{"compound": "rhombohedral MnW3Se8", "space_group": "R-3m", "method": "r2SCAN+rVV10", "density [g/cm³]": 8.030, "mean distance to the nearest neighbour [Å]": 2.529, "lattice constant a [Å]": 6.823, "lattice constant c [Å]": 19.05, "mean distance from the W site to its 6 nearest neighbours [Å]": 2.543}
{"compound": "monoclinic InZn2Ba2", "space_group": "C2/c", "method": "r²SCAN", "density [g/cm³]": 5.579, "mean distance to the nearest neighbour [Å]": 3.038, "lattice constant b [Å]": 6.547, "β of the conventional cell [°]": 103.3}
{"compound": "monoclinic Sr2CdPBi", "space_group": "P2_1/m", "method": "r²SCAN", "density [g/cm³]": 5.270, "mean distance to the nearest neighbour [Å]": 2.761, "lattice constant a [Å]": 8.043, "lattice constant b [Å]": 4.577, "lattice constant c [Å]": 9.400, "β of the conventional cell [°]": 106.1}
{"compound": "trigonal PbGe3C2", "space_group": "P3m1", "method": "r²SCAN", "density [g/cm³]": 6.951, "mean distance to the nearest neighbour [Å]": 2.062, "lattice constant a [Å]": 3.674, "lattice constant c [Å]": 9.179, "mean distance from the Pb site to its 3 nearest neighbours [Å]": 2.292}
{"compound": "orthorhombic PdTa3", "space_group": "Cmcm", "method": "PBEsol", "density [g/cm³]": 16.00, "mean distance to the nearest neighbour [Å]": 2.734, "lattice constant a [Å]": 6.166, "lattice constant b [Å]": 9.420, "lattice constant c [Å]": 4.642, "mean distance from the Pd site to its 14 nearest neighbours [Å]": 3.014}
{"compound": "rhombohedral Nb2Ca3O8", "space_group": "R-3m", "method": "HSE06", "density [g/cm³]": 3.816, "mean distance to the nearest neighbour [Å]": 1.938, "lattice constant a [Å]": 5.920, "lattice constant c [Å]": 18.67, "mean distance from the Ca site to its first shell of neighbours [Å]": 2.372, "measured": "Nb2Ca3O8 (phase not stated): density 4.23 g/cm³"}
{"compound": "vacancy-ordered double perovskite SnK2Cl6", "space_group": "Fm-3m", "system": "(001) biaxial strain, ε = -2%", "method": "r²SCAN", "density [g/cm³]": 2.779, "mean distance to the nearest neighbour [Å]": 2.665, "shortest distance from Sn to its first shell of neighbours [Å]": 2.430, "longest distance from Sn to its first shell of neighbours [Å]": 2.452, "strain normal to the (001) plane [%]": 2.004, "measured": "unstrained SnK2Cl6 (Fm-3m): density 2.7 g/cm³ (specific gravity)"}
{"compound": "hexagonal LaBr3", "space_group": "P6_3/mmc", "method": "HSE06", "density [g/cm³]": 5.400, "mean distance to the nearest neighbour [Å]": 3.073, "lattice constant a [Å]": 5.354, "lattice constant c [Å]": 9.379, "mean distance from the Br site to its first shell of neighbours [Å]": 3.394, "measured": "LaBr3 (P63/m): density 5.07 g/cm³"}
{"compound": "FeBiTe", "space_group": "P21/c", "method": "HSE06", "density [g/cm³]": 10.19, "mean distance to the nearest neighbour [Å]": 2.550, "lattice constant a [Å]": 6.610, "lattice constant b [Å]": 6.497, "lattice constant c [Å]": 6.601, "β of the conventional cell [°]": 115.5}
{"compound": "cubic ordered SrZr0.5Hf0.5O3", "space_group": "Fm-3m", "method": "r²SCAN", "density [g/cm³]": 6.363, "mean distance to the nearest neighbour [Å]": 2.233, "lattice constant a [Å]": 8.265, "mean distance from the Hf site to its 6 nearest neighbours [Å]": 2.059}
{"compound": "orthorhombic Nb3SbC", "space_group": "Cmcm", "method": "r²SCAN", "density [g/cm³]": 8.351, "mean distance to the nearest neighbour [Å]": 2.323, "lattice constant a [Å]": 3.403, "lattice constant b [Å]": 11.41, "lattice constant c [Å]": 8.449, "mean distance from the Sb site to its 8 nearest neighbours [Å]": 2.887}
{"compound": "hexagonal Al3IrNb2", "space_group": "P6_3/mmc", "method": "r²SCAN", "density [g/cm³]": 8.234, "mean distance to the nearest neighbour [Å]": 2.614, "lattice constant a [Å]": 5.174, "lattice constant c [Å]": 7.984, "mean distance from the Ir site to its 6 nearest neighbours [Å]": 2.507}
{"compound": "tetragonal HgLi2SiSe4", "space_group": "I-42m", "method": "r²SCAN", "density [g/cm³]": 4.829, "mean distance to the nearest neighbour [Å]": 2.394, "lattice constant a [Å]": 5.771, "lattice constant c [Å]": 11.53, "mean distance from the Li site to its 4 nearest neighbours [Å]": 2.522}
{"compound": "LiAgVF6", "space_group": "P312", "method": "r²SCAN", "density [g/cm³]": 4.316, "mean distance to the nearest neighbour [Å]": 1.948, "lattice constant a [Å]": 5.188, "lattice constant c [Å]": 4.617, "mean distance from the Ag site to its 6 nearest neighbours [Å]": 2.327}
{"compound": "trigonal Ir4VSi5", "space_group": "P3m1", "method": "r²SCAN", "density [g/cm³]": 10.32, "mean distance to the nearest neighbour [Å]": 2.420, "lattice constant a [Å]": 3.829, "lattice constant c [Å]": 12.17, "mean distance from the Ir site to its 8 nearest neighbours [Å]": 2.518}
{"compound": "Ag2O", "space_group": "Fd-3m", "method": "HSE06", "density [g/cm³]": 3.563, "mean distance to the nearest neighbour [Å]": 2.062, "lattice constant a [Å]": 9.524, "mean distance from the Ag site to its 2 nearest neighbours [Å]": 2.062, "measured": "Ag2O (Pn-3m): density 7.1 g/cm³ (293 to 298 K)"}
{"compound": "tetragonal ZrCuAu2Te4", "space_group": "I-42m", "method": "r²SCAN", "density [g/cm³]": 7.225, "mean distance to the nearest neighbour [Å]": 2.638, "lattice constant a [Å]": 6.267, "lattice constant c [Å]": 12.39, "mean distance from the Zr site to its 4 nearest neighbours [Å]": 2.777}
{"compound": "Hf2PtSe6", "space_group": "R-3", "method": "HSE06+D3", "density [g/cm³]": 7.710, "mean distance to the nearest neighbour [Å]": 2.565, "lattice constant a [Å]": 6.325, "lattice constant c [Å]": 19.13, "mean distance from the Pt site to its 6 nearest neighbours [Å]": 2.540}
{"compound": "In3Ga4AlP8", "space_group": "Pm", "method": "r²SCAN", "density [g/cm³]": 4.188, "mean distance to the nearest neighbour [Å]": 2.394, "lattice constant a [Å]": 6.546, "lattice constant b [Å]": 3.960, "lattice constant c [Å]": 13.74, "β of the conventional cell [°]": 90.03}
{"compound": "tetragonal Pd12Pt3Fe", "space_group": "P4/mmm", "method": "PBEsol", "density [g/cm³]": 13.76, "mean distance to the nearest neighbour [Å]": 2.713, "lattice constant a [Å]": 3.865, "lattice constant c [Å]": 15.49, "mean distance from the Pd site to its 12 nearest neighbours [Å]": 2.735}
{"compound": "trigonal InCu3AuAg", "space_group": "P-3m1", "system": "P-3m1 site ordering, fraction of unlike pairs = 100%", "method": "r²SCAN", "density [g/cm³]": 11.28, "mean distance to the nearest neighbour [Å]": 2.661, "lattice constant a [Å]": 4.391, "lattice constant c [Å]": 10.76}
{"compound": "orthorhombic V2Se5", "space_group": "Pmmn", "method": "HSE06+D3", "density [g/cm³]": 4.037, "mean distance to the nearest neighbour [Å]": 2.241, "lattice constant a [Å]": 4.457, "lattice constant b [Å]": 14.50, "lattice constant c [Å]": 6.325, "mean distance from the Se site to its first shell of neighbours [Å]": 2.378}
{"compound": "monoclinic Be2ZnS3", "space_group": "Cc", "method": "HSE06", "density [g/cm³]": 3.115, "mean distance to the nearest neighbour [Å]": 2.134, "lattice constant a [Å]": 6.157, "lattice constant b [Å]": 10.71, "lattice constant c [Å]": 6.140, "β of the conventional cell [°]": 109.0}
{"compound": "SrPdZnAsSb", "space_group": "P4/nmm", "method": "r²SCAN", "density [g/cm³]": 6.792, "mean distance to the nearest neighbour [Å]": 2.789, "lattice constant a [Å]": 4.674, "lattice constant c [Å]": 10.21, "mean distance from the Zn site to its 5 nearest neighbours [Å]": 2.602}
{"compound": "trigonal ordered Al0.5In0.5SiO3", "space_group": "P312", "method": "HSE06+D3", "density [g/cm³]": 3.744, "mean distance to the nearest neighbour [Å]": 1.761, "lattice constant a [Å]": 5.026, "lattice constant c [Å]": 5.961, "mean distance from the O site to its first shell of neighbours [Å]": 1.677}
{"compound": "tetragonal Sn4PdNiOs2Ta4", "space_group": "I-4", "method": "HSE06", "density [g/cm³]": 12.53, "mean distance to the nearest neighbour [Å]": 2.610, "lattice constant a [Å]": 6.139, "lattice constant c [Å]": 12.27, "mean distance from the Os site to its 8 nearest neighbours [Å]": 2.663}
{"compound": "monoclinic Ni4Pd2Fe3Mn3", "space_group": "P2/m", "method": "PBEsol", "density [g/cm³]": 8.894, "mean distance to the nearest neighbour [Å]": 2.493, "lattice constant a [Å]": 7.445, "lattice constant b [Å]": 2.644, "lattice constant c [Å]": 7.879, "β of the conventional cell [°]": 110.1}
{"compound": "rock-salt CdTe", "space_group": "Fm-3m", "system": "+1.5% biaxial strain in the (110) plane", "method": "r²SCAN", "density [g/cm³]": 6.967, "mean distance to the nearest neighbour [Å]": 3.044, "shortest distance from Cd to its first shell of neighbours [Å]": 3.044, "longest distance from Cd to its first shell of neighbours [Å]": 3.088, "strain normal to the (110) plane [%]": -1.405, "measured": "unstrained CdTe (cubic, F-43m): density 5.86 g/cm³"}
{"compound": "rhombohedral Hf4C3O", "space_group": "R-3m", "method": "r²SCAN", "density [g/cm³]": 12.82, "mean distance to the nearest neighbour [Å]": 2.262, "lattice constant a [Å]": 3.282, "lattice constant c [Å]": 31.90, "mean distance from the Hf site to its 6 nearest neighbours [Å]": 2.317}
{"compound": "orthorhombic AlRhCo3Ti3", "space_group": "C222_1", "method": "r²SCAN", "density [g/cm³]": 6.991, "mean distance to the nearest neighbour [Å]": 2.547, "lattice constant a [Å]": 5.993, "lattice constant b [Å]": 11.94, "lattice constant c [Å]": 5.978, "mean distance from the Rh site to its 8 nearest neighbours [Å]": 2.605}
{"compound": "rocksalt YSe", "system": "ε_[001] = +1.6%, uniaxial", "method": "r²SCAN", "density [g/cm³]": 5.762, "mean distance to the nearest neighbour [Å]": 2.875, "shortest distance from Y to its first shell of neighbours [Å]": 2.875, "longest distance from Y to its first shell of neighbours [Å]": 2.926, "mean transverse strain [%]": -0.171}
{"compound": "rhombohedral Pt", "space_group": "R-3m", "method": "PBEsol", "density [g/cm³]": 21.46, "mean distance to the nearest neighbour [Å]": 2.746, "lattice constant a [Å]": 2.746, "lattice constant c [Å]": 20.79, "mean distance from the Pt site to its 12 nearest neighbours [Å]": 2.774, "measured": "Pt (fcc, Fm-3m): density 21.4 g/cm³ (293 K)"}